DFT results

Ca3As4 in Fdd2 | r2SCAN+rVV10 | hole mass (along a) 0.84 m_e | hole mass (along c) 1.1 m_e | hole mass (along b) 3.5 m_e
Cs3CeDy3Se8 in R-3m | r2SCAN+rVV10 | hole mass (in the ab plane) 0.74 m_e | hole mass (along c) 9.9 m_e